First-principles data

Compound & System & Theory & Remark & Isotropic ¹⁷⁷Hf hyperfine coupling a [MHz] & Axial ¹⁷⁷Hf hyperfine coupling b (A∥ = a + 2b) [MHz] \\
\hline
ferroelectric orthorhombic HfO$_2$ & carbon–vacancy complex ($\mathrm{C_{O}}$–$\mathrm{v_{O}}$), charge +3, spin 1/2, on the O site with 3 Hf at a mean 2.10 Å and the O site with 4 Hf at a mean 2.18 Å, about C1 symmetry, nucleus: Hf with 6 O at 2.02 to 2.18 Å, 2.99 Å from the atom with the most spin & DD-PBE0 on HSE06 geometries & the electron may be partly the host's own; the isotropic part lacks core polarization & 12.2 & 2.60 \\